DFT results

crystal & space group & theory & electron band mass [m_e] \\
\hline
InAlN2 (indium aluminum nitride) & R-3m, #166 & DFT-LDA & 0.34 \\